Within rev-vdW-DF2, CH2 adsorbed on Cu(111) is found to have a shortest bond from adsorbate C to surface Cu of 1.98 Å and a longest C-H bond length within the adsorbate of 1.11 Å.